Calculated properties

AlAu₂Ti (Fm-3m) | r2SCAN+rVV10 | modulus of rigidity 30 GPa | Young's modulus 85 GPa
Cu₂SnTe₄Tl₂ (Fmm2) | DFT-r2SCAN | modulus of rigidity 15 GPa | Young's modulus 39 GPa